## Cd2ZnS2Se (Imm2), uniaxial strain ∥ [010]: -3.6%, transverse dimensions constant
PET-MAD-S 1.6+D3(BJ) (machine-learned potential) results
E_strain: 9.567 meV atom⁻¹
uniaxial stress (+ tensile, − compressive): -3.611 GPa